Computed values

formula, space group, system, functional, calculated band gap Eg [eV], measured
orthorhombic GaS, Cmcm, -, GW (G₀W₀@PBEsol), 2.24, GaS (β): band gap = 2.5 eV (indirect)
tetragonal MgY2Ga2, P4/mbm, "(100) slab, film thickness 3.7 Å", HSE06, 0.00, -
hexagonal InAl2C, P63/mmc, "(10-10) slab, film thickness 5.4 Å", HSE06, 0.00, -
TaPtAl, F-43m, -, rMS-RPBEl, 0.59, -
orthorhombic In2BiTe, Cmcm, "(001) slab, film thickness 12.3 Å", HSE06, 0.27, -
orthorhombic WRuCu2Al6, Amm2, "(010) slab, film thickness 8.5 Å", HISS+SOC, 0.00, -
tetragonal Na2CdTiO4, I-4, "(100) slab, film thickness 7.6 Å", GW (G₀W₀@r²SCAN), 4.55, -
monoclinic ScSb3Se4Te2, Cm, -, HSE06, 0.97, -